CoAsO4 in C2/m was studied in RPA@r²SCAN, where its ΔE relative to P2/m equals -1.24 meV/atom. TaNb3C4 in No. 221 was studied in PET-MAD-S 1.6 (machine-learned potential), where its G_VRH equals 123.7 GPa, its Young's modulus (Voigt–Reuss–Hill average) equals 312.9 GPa, its elastic modulus C11 equals 539.4 GPa, its elastic modulus C12 equals 62.45 GPa, its elastic modulus C44 equals 77.16 GPa and its Poisson's ratio from the Hill-averaged bulk and shear moduli equals 0.265.